[HSE06] Fe2PtNiN (P4/mmm), at 15 GPa: total magnetic moment per atom = 1.38 Bohr magnetons per atom
[HSE06] stibivanite (Sb₂VO₅) (C2/c), FM ordering: total magnetic moment per atom = 0.12 Bohr magnetons per atom
[r²SCAN] Co3 Ni2 Ru1 Ta2 (Cmmm): total magnetic moment per atom = 0.33 Bohr magnetons per atom
[AM05] Cu2 Ga1 Mn1 Se4 (I4̄2m): total magnetic moment per atom = 0.50 Bohr magnetons per atom